Simulation summary

[transition-state theory on rev-vdW-DF2//r²SCAN+rVV10] bare ruthenium(0001), reaction Hf(OtBu)4 → C16H35HfO4* + H* (by C-H scission; Hf(OtBu)4 = tetrakis(tert-butoxo)hafnium) at a full inhibitor layer of ethanol (bound by EtOH → C2H5O* + ½ H2; 5.7 per nm²), less one molecule per cell,, 1.57 nm² supercell, gas pressure 10 Pa (remark: not checked against measurements; an unconfirmed saddle; the inhibitors move aside, over an unknown barrier; with estimated vibrations): activation energy of the reaction from the adsorbed state, from the local Arrhenius slope at 250 °C = 1.07 eV, log10(k/s⁻¹) from the adsorbed state at 250 °C = 1.0, log10(k_−1/s⁻¹) for the reverse step at 250 °C = 6.9, lg of the reactive collision probability at the surface at 250 °C = -13.7
[transition-state theory on HSE06-D3(BJ)//r²SCAN+rVV10] a-SiO₂ (4.1 OH/nm²), reaction O-H* + InMe3 → O-InMe2* + CH4 (InMe3 = trimethylindium), 1.45 nm² supercell, gas pressure 10 Pa (remark: r2SCAN+rVV10 missed its lab check on sticking probabilities; one patch of a glass that a learned potential made; the slab has a lower form): activation energy of the reaction from the adsorbed state, from the local Arrhenius slope at 250 °C = 0.11 eV, log10(k/s⁻¹) from the adsorbed state at 250 °C = 11.6, log10(k_−1/s⁻¹) for the reverse step at 250 °C = -2.3, lg of the reactive collision probability at the surface at 250 °C = -0.2
[transition-state theory on r²SCAN+rVV10] model native oxide of W: a-WO₃, 4.1 OH nm⁻², reaction O-H* + MoO2Cl2 → O-MoO2Cl* + HCl at a full inhibitor layer of bis(dimethylamino)dimethylsilane (bound by SiMe2(NMe2)2 + 2 H* → SiC4H13N* + C2H7N; 2.0 per nm²), less one molecule per cell,, 1.46 nm² supercell, gas pressure 10 Pa (remark: not checked against measurements; from a constrained structure, not a true saddle; one patch of a glass that a learned potential made; with estimated vibrations): activation energy of the reaction from the adsorbed state, from the local Arrhenius slope at 400 °C = 0.63 eV, log10 of the pre-exponential factor for the reaction from the adsorbed state in s⁻¹ at 400 °C = 13.2, log10(k/s⁻¹) from the adsorbed state at 400 °C = 8.5, log10(k_−1/s⁻¹) for the reverse step at 400 °C = 10.5, lg of the reactive collision probability at the surface at 400 °C = 0.0
[transition-state theory on ωB97M-V//r²SCAN+rVV10] amorphous Si3N4 with 4.3 NH2 and 4.3 NH per nm², reaction N-H* + HfCp(NMe2)3 → N-Hf(C5H5)(NMe2)2* + HNMe2 (HfCp(NMe2)3 = (cyclopentadienyl)tris(dimethylamido)hafnium) at a full inhibitor layer of butanoic acid (bound by nPrCOOH + NH2* → C4H7O2* + NH3; 4.3 per nm²), 1.16 nm² cell, gas at 10 Pa (remark: not checked against measurements; from a constrained structure, not a true saddle; its edge-sharing tetrahedra may be unusually reactive; one patch of a glass that a learned potential made; the slab has a lower form; with estimated vibrations): activation energy of the reaction from the adsorbed state, from the local Arrhenius slope at 250 °C = 5.25 eV, log10(k/s⁻¹) from the adsorbed state at 250 °C = -39.6, lg of the reactive collision probability at the surface at 250 °C = -50.0
[transition-state theory on r²SCAN+rVV10] model native oxide of Cu: Cu₂O(100), bridging OH coverage 5.6 per nm², reaction O-H* + MoCl5 → O-MoCl4* + HCl, 1.43 nm² supercell, gas pressure 10 Pa (remark: this method missed its lab check on sticking probabilities; a lower path may exist; an electron probably moves on adsorption; includes a rearrangement of the surface): activation energy of the reaction from the adsorbed state, from the local Arrhenius slope at 250 °C = 0.52 eV, log10 of the pre-exponential factor for the reaction from the adsorbed state in s⁻¹ at 250 °C = 13.5, log10(k/s⁻¹) from the adsorbed state at 250 °C = 8.5
[transition-state theory on r²SCAN+rVV10] amorphous HfO2 with 6.7 OH per nm², reaction O-H* + RuCp2 → O-Ru(C5H5)* + CpH (RuCp2 = bis(cyclopentadienyl)ruthenium), 1.19 nm² cell, gas at 10 Pa (remark: this method missed its lab check on sticking probabilities; one patch of a glass that a learned potential made): activation energy of the reaction from the adsorbed state, from the local Arrhenius slope at 250 °C = 2.07 eV, log10 of the pre-exponential factor for the reaction from the adsorbed state in s⁻¹ at 250 °C = 11.8, log10(k/s⁻¹) from the adsorbed state at 250 °C = -8.2, log10(k_−1/s⁻¹) for the reverse step at 250 °C = 6.5, lg of the reactive collision probability at the surface at 250 °C = -15.3
[transition-state theory on r²SCAN+rVV10] bare tungsten(110), reaction Mo(cht)(CO)3 → C10H7MoO3* + H* (by C-H scission; Mo(cht)(CO)3 = tricarbonyl(cycloheptatriene)molybdenum) at a full inhibitor layer of (dimethylamino)trimethylsilane (bound by SiMe3(NMe2) → SiC5H14N* + ½ H2; 2.0 per nm²), less one molecule per cell,, 1.48 nm² supercell, gas pressure 10 Pa (remark: not checked against measurements; an unconfirmed saddle; other bonds change too; with estimated vibrations): activation energy of the reaction from the adsorbed state, from the local Arrhenius slope at 250 °C = 0.62 eV, log10 of the pre-exponential factor for the reaction from the adsorbed state in s⁻¹ at 250 °C = 13.1, log10(k/s⁻¹) from the adsorbed state at 250 °C = 7.1, log10(k_−1/s⁻¹) for the reverse step at 250 °C = 3.7, lg of the reactive collision probability at the surface at 250 °C = 0.0
[transition-state theory on optB88-vdW//r²SCAN+rVV10] bare copper(111), reaction HfCl4 → HfCl3* + Cl* at a full inhibitor layer of diethyl sulfide (bound by Et2S → C4H9S* + ½ H2; 2.7 per nm²), 1.48 nm² supercell, gas pressure 10 Pa (remark: not checked against measurements; a higher saddle may lie on the way; the inhibitors move aside, over an unknown barrier; with estimated vibrations): activation energy of the reaction from the adsorbed state, from the local Arrhenius slope at 250 °C = 0.42 eV, log10(k/s⁻¹) from the adsorbed state at 250 °C = 9.1, log10(k_−1/s⁻¹) for the reverse step at 250 °C = 11.7, log10 of the forward turnover frequency in s⁻¹ at 250 °C, neglecting the reverse reaction = 3.7
[transition-state theory on rev-vdW-DF2//r²SCAN+rVV10] bare molybdenum(110), reaction MoO2(acac)2 → C10H13MoO6* + H* (by C-H scission; MoO2(acac)2 = bis(acetylacetonato)dioxomolybdenum) at a full inhibitor layer of butanethiol (bound by BuSH → C4H9S* + ½ H2; 5.9 per nm²), less one molecule per cell,, 1.54 nm² supercell, gas pressure 10 Pa (remark: not checked against measurements; an unconfirmed saddle; with estimated vibrations): activation energy of the reaction from the adsorbed state, from the local Arrhenius slope at 250 °C = 1.44 eV, log10(k/s⁻¹) from the adsorbed state at 250 °C = -4.4, lg of the reactive collision probability at the surface at 250 °C = -17.6
[transition-state theory on rev-vdW-DF2//r²SCAN+rVV10] amorphous Al2O3 with 7.2 OH per nm², reaction O-[C4H11Si]* + MoCl5 → O-MoCl4* + [C4H11Si]Cl at a full inhibitor layer of butylsilane (bound by SiH3(nBu) + H* → SiC4H11* + H2; 2.7 per nm²), 1.11 nm² cell, gas at 10 Pa (remark: not checked against measurements; an unconfirmed saddle; one patch of a glass that a learned potential made; the slab has a lower form; with estimated vibrations): activation energy of the reaction from the adsorbed state, from the local Arrhenius slope at 400 °C = 0.65 eV, log10(k/s⁻¹) from the adsorbed state at 400 °C = 8.3, log10(k_−1/s⁻¹) for the reverse step at 400 °C = 8.4, lg of the reactive collision probability at the surface at 400 °C = -4.4
[transition-state theory on r²SCAN+rVV10] TiN (100), bare, reaction MoF6 → MoF6* (between the inhibitors) at a full inhibitor layer of butanethiol (bound by BuSH → C4H9S* + ½ H2; 5.6 per nm²), less one molecule per cell,, 1.78 nm² supercell, gas pressure 10 Pa (remark: not checked against measurements; from a constrained structure, not a true saddle; the adsorbed precursor is ionized, so this holds only at about one per cell; the inhibitors move aside, over an unknown barrier; the reference layer relaxed to a lower form; the top may be a constrained point on the way into the layer; with estimated vibrations): activation energy of the reaction from the adsorbed state, from the local Arrhenius slope at 400 °C = 0.19 eV, log10 of the pre-exponential factor for the reaction from the adsorbed state in s⁻¹ at 400 °C = 12.2, log10(k/s⁻¹) from the adsorbed state at 400 °C = 10.7
[transition-state theory on rev-vdW-DF2//r²SCAN+rVV10] amorphous TiO2 with 4.1 OH per nm², reaction O-H* + HfCpCl3 → O-Hf(C5H5)Cl2* + HCl (HfCpCl3 = trichloro(cyclopentadienyl)hafnium), 1.46 nm² cell, gas at 10 Pa (remark: this method missed its lab check on sticking probabilities; one patch of a glass that a learned potential made; with estimated vibrations): activation energy of the reaction from the adsorbed state, from the local Arrhenius slope at 250 °C = 0.44 eV, log10(k/s⁻¹) from the adsorbed state at 250 °C = 8.8, log10(k_−1/s⁻¹) for the reverse step at 250 °C = 11.2, lg of the reactive collision probability at the surface at 250 °C = 0.0
[transition-state theory on r²SCAN+rVV10] a-Ta₂O₅ (4.7 OH/nm²), reaction O-H* + Mo(PhEt)2 → O-Mo(PhEt)(PhEt·H)* (Mo(PhEt)2 = bis(ethylbenzene)molybdenum), 1.27 nm² supercell, gas pressure 10 Pa (remark: this method missed its lab check on sticking probabilities; a lower path may exist; crowded by its periodic images; one patch of a glass that a learned potential made; the slab has a lower form): activation energy of the reaction from the adsorbed state, from the local Arrhenius slope at 250 °C = 1.24 eV, log10 of the pre-exponential factor for the reaction from the adsorbed state in s⁻¹ at 250 °C = 12.5, log10(k/s⁻¹) from the adsorbed state at 250 °C = 0.6, log10 of the forward turnover frequency in s⁻¹ at 250 °C, neglecting the reverse reaction = -1.5
[transition-state theory on ωB97M-V//r²SCAN+rVV10] hydroxylated monoclinic ZrO2(-111), with 4.5 bridging OH per nm², reaction C6H11O* + H2 → C6H12O + H* at a full inhibitor layer of 3-hexyne (bound by hexyne + H* → C6H11*; 3.0 per nm²), 1.33 nm² cell, gas at 10 Pa (remark: r2SCAN+rVV10 missed its lab check on layers' densities and losses; a higher saddle may lie on the way): activation energy of the reaction from the adsorbed state, from the local Arrhenius slope at 250 °C = 1.44 eV, log10(k/s⁻¹) from the adsorbed state at 250 °C = -2.4, log10(k_−1/s⁻¹) for the reverse step at 250 °C = 10.9, lg of the reactive collision probability at the surface at 250 °C = -18.7
[transition-state theory on optB88-vdW//r²SCAN+rVV10] Si(100)-(2×1) with two H per dimer, one on each dimer atom, reaction Si-H* + Hf(MeCp)2Me(OMe) → Si-Hf(MeCp)2(OMe)* + CH4 (Hf(MeCp)2Me(OMe) = methoxo(methyl)bis(methylcyclopentadienyl)hafnium), 1.18 nm² supercell, gas pressure 10 Pa (remark: r2SCAN+rVV10 missed its lab check on sticking probabilities; with estimated vibrations): activation energy of the reaction from the adsorbed state, from the local Arrhenius slope at 250 °C = 1.42 eV, log10(k/s⁻¹) from the adsorbed state at 250 °C = -0.4, log10(k_−1/s⁻¹) for the reverse step at 250 °C = 0.8, lg of the reactive collision probability at the surface at 250 °C = -11.3
[transition-state theory on r²SCAN+rVV10] bare cobalt(0001), reaction Ru(EtCp)2 → C14H17Ru* + H* (by C-H scission; Ru(EtCp)2 = bis(ethylcyclopentadienyl)ruthenium), 0.84 nm² supercell, gas pressure 10 Pa (remark: this method missed its lab check on sticking probabilities; a lower, reacted state exists; crowded by its periodic images; the saddle may be that of another motion; with estimated vibrations): activation energy of the reaction from the adsorbed state, from the local Arrhenius slope at 250 °C = 0.63 eV, log10 of the pre-exponential factor for the reaction from the adsorbed state in s⁻¹ at 250 °C = 12.4, log10(k/s⁻¹) from the adsorbed state at 250 °C = 6.3, log10(k_−1/s⁻¹) for the reverse step at 250 °C = 3.3, lg of the reactive collision probability at the surface at 250 °C = 0.0